SnWO5 (space group C2)
functional: r²SCAN
theoretical density: 7.607 g/cm³
⟨dNN⟩: 1.902 Å
length of lattice vector a: 12.73 Å
b-axis length: 4.845 Å
lattice constant c: 5.564 Å
conventional unit cell angle β: 103.3 deg

D022 MoAl3
functional: PBEsol
theoretical density: 4.941 g/cm³
⟨dNN⟩: 2.671 Å
length of lattice vector a: 3.778 Å
lattice constant c: 8.332 Å
mean Mo-site bond distance (CN = 12): 2.765 Å

KBaSnNbO6 (space group F-43m)
functional: r²SCAN
theoretical density: 5.966 g/cm³
⟨dNN⟩: 2.178 Å
length of lattice vector a: 8.138 Å
mean Sn-site bond distance (CN = 6): 2.075 Å

KMg2Ga (space group F-43m)
functional: PBEsol
theoretical density: 2.580 g/cm³
length of lattice vector a: 7.401 Å
mean Mg-site bond distance (CN = 8): 3.205 Å

Ge2InScTe5 (space group P3m1)
functional: rev-vdW-DF2
theoretical density: 5.967 g/cm³
⟨dNN⟩: 2.872 Å
length of lattice vector a: 4.136 Å
lattice constant c: 17.72 Å
mean Sc-site bond distance (CN = 6): 2.935 Å

MoIrCuAl6 (space group I4mm)
functional: LDA
theoretical density: 5.752 g/cm³
⟨dNN⟩: 2.495 Å
length of lattice vector a: 3.985 Å
lattice constant c: 18.67 Å
mean Ir-site bond distance (CN = 8): 2.494 Å

ZnZrO3 (space group R3c)
functional: PBE
theoretical density: 5.634 g/cm³
⟨dNN⟩: 2.027 Å
length of lattice vector a: 5.356 Å
lattice constant c: 14.56 Å
mean Zr-site bond distance (CN = 3): 2.069 Å

CdSnO2 (space group P4mm)
functional: rev-vdW-DF2
theoretical density: 6.271 g/cm³
⟨dNN⟩: 2.224 Å
length of lattice vector a: 3.975 Å
lattice constant c: 4.410 Å
mean Cd-site bond distance (CN = 4): 2.235 Å

cubic tungsten trioxide, -0.8% biaxial strain in the (110) plane
functional: LDA
theoretical density: 7.292 g/cm³
⟨dNN⟩: 1.874 Å
shortest W–neighbor distance in the first coordination shell: 1.867 Å
strain perpendicular to the (110) plane: 0.644 %
measured: unstrained WO3 (monoclinic, P21/c): density 7.2 g/cm³

Ga3SbAs2 (space group Imm2)
functional: PBEsol
theoretical density: 5.428 g/cm³
⟨dNN⟩: 2.480 Å
length of lattice vector a: 4.109 Å
b-axis length: 12.32 Å
lattice constant c: 5.809 Å
mean Sb-site bond distance (CN = 4): 2.619 Å

Ba2Ru2N3F3 (space group Fmm2)
functional: PBE
theoretical density: 4.888 g/cm³
⟨dNN⟩: 2.229 Å
length of lattice vector a: 7.758 Å
b-axis length: 13.90 Å
lattice constant c: 7.257 Å
mean Ba-site bond distance (CN = 2): 2.790 Å

ZnAg3 (space group P63/mmc)
functional: r²SCAN
theoretical density: 9.795 g/cm³
⟨dNN⟩: 2.822 Å
length of lattice vector a: 5.689 Å
lattice constant c: 4.706 Å
mean Ag-site bond distance (CN = 12): 2.859 Å

ordered In0.25Ga0.5Al0.25Sb (space group Pm)
functional: PBE
theoretical density: 5.036 g/cm³
⟨dNN⟩: 2.715 Å
length of lattice vector a: 7.747 Å
b-axis length: 4.473 Å
lattice constant c: 7.751 Å
conventional unit cell angle β: 109.4 deg

Na2Li2AsBr (space group R3m)
functional: PBEsol
theoretical density: 2.354 g/cm³
⟨dNN⟩: 2.689 Å
length of lattice vector a: 4.673 Å
lattice constant c: 24.02 Å
avg. 1NN shell distance (Na site): 2.982 Å

AuBiO2 (space group P4mm)
functional: PBE+D3(BJ)
theoretical density: 11.78 g/cm³
⟨dNN⟩: 2.307 Å
length of lattice vector a: 4.035 Å

NaAlBr4 (space group Cmmm)
functional: PBE+D3(BJ)
theoretical density: 3.745 g/cm³
⟨dNN⟩: 2.546 Å
length of lattice vector a: 8.956 Å
b-axis length: 9.498 Å
lattice constant c: 3.853 Å
mean Na-site bond distance (CN = 4): 2.810 Å